Simulation summary

Compound; Space group; Case; Theory; Result; experiment
Ba2MnO4F2·H2O; P-421m; double counting: following, kelvin: 600; PBEsol+DMFT at 600 K, paramagnetic; "PM-phase electronic gap within DMFT 0.0 eV; DMFT mass enhancement 1/Z 1.8; linear specific-heat coefficient γ (DMFT, per f.u.) 67.9 mJ/(mol K²); DMFT long-time local moment along one axis in the paramagnetic state, maximum over sites 1.0 μ_B; largest instantaneous local magnetic moment along one axis from DMFT 1.93 μ_B"; -
HgBr2; P-3m1; -; DFT-HSE06; calculated smallest direct gap 2.82 eV; HgBr2 (Cmc21): band gap = 3.5 eV (end member of Hg(Br,I)2 series)
NaYCl4; P2/c; -; DFT-PBE; bulk modulus 17 GPa; -
Gd2Cu7; Cmcm; -; DFT-PBE; formation energy per atom -0.20 eV per atom; -
Ra2BiPaO6; R-3; -; DFT-r2SCAN; calculated band gap 2.75 eV; -
TiTa3B2N2; Amm2; -; DFT-r2SCAN; V/N 10.7 Å³/atom; -
GdYO3; P3m1; -; DFT-r2SCAN; "ρ 7.05 g/cm³; E_hull (compound itself excluded from the hull) 45 meV/atom; cohesive energy per atom 7.08 eV per atom"; -
RuPSe; P21/c; -; DFT-PBEsol; ρ 7.28 g/cm³; density = 7.14 g/cm³ (arsenopyrite type, 298 K, X-ray density)
Sc2CF2; R-3m; -; r2SCAN+rVV10; "sliding energy barrier 10.07 meV/Å^2; interlayer slip barrier (harder-to-shear interface if there are two) 10.07 meV/Å^2"; -
Na3Ni2SbO6; Fddd; -; DFT-r2SCAN; "max. atomic moment 1.62 μ_B; magnetisation μ_0M 0.00 T; energy gain of the FM state over the most stable alternative spin configuration -46 meV per magnetic atom"; -
HSi2O3Br; P1; -; rev-vdW-DF2; E_exf per unit area 8.4 meV/Å^2; -
YCrF6; R-3; -; DFT-r2SCAN; bulk modulus 11 GPa; -
Mg3BiN; Pm-3m; -; DFT-r2SCAN; formation energy per atom -0.64 eV per atom; -
NaRh4SbAs2; P4/mmm; -; DFT-r2SCAN; bulk modulus 120 GPa; -
K4MgSb2; R-3m; -; DFT-PBE; V/N 46.5 Å³/atom; -
Mn2SnSe2S2; Cmmm; -; a study of an altermagnet's splitting in HSE06 (with r2SCAN's k-mesh correction); mean AM spin splitting at the HSE06 level 0.113 eV; -